Formula; Symmetry; Case; Method; Volume [Å³/atom]
YSeI; Pmmn; -2% biaxial strain in the (001) plane; rVV10; 34.7
ordered Cd0.2Hg0.8Se; No. 82; -; DFT-PBEsol; 28.7